DFT results

Within PBE, CsYCdSe3 [Cmcm] is found to have a net magnetic moment of 0.0 μB per atom.
Within vdW-DF-cx, cubic CaCl$_{2}$ [Fm-3m, #225] is found to have a net magnetic moment of 0.0 μB per atom.
Within r2SCAN, rhombohedral Mn$_{9}$O$_{8}$Cl$_{2}$ [R-3m, #166] (remark: the magnetic order is undecided) is found to have a net magnetic moment of 0.3 μB per atom.
monoclinic NaLa$_{2}$FeO$_{6}$ [P2$_{1}$/c, #14] was studied in PBE, where its net magnetic moment equals 0.0 μB per atom.
trigonal Mg$_{2}$ZnP$_{2}$ [P3m1, #156] was studied in r2SCAN+rVV10, where its net magnetic moment equals 0.0 μB per atom.
trigonal BiPoF [P-3m1, #164] was studied in r2SCAN+rVV10, where its net magnetic moment equals 0.0 μB per atom.
orthorhombic GeH$_{2}$Cl$_{2}$ [Cmc2$_{1}$, #36] was studied in rev-vdW-DF2, where its net magnetic moment equals 0.0 μB per atom.
orthorhombic RbLiO [Pnma, #62] was studied in r2SCAN+rVV10, where its net magnetic moment equals 0.0 μB per atom.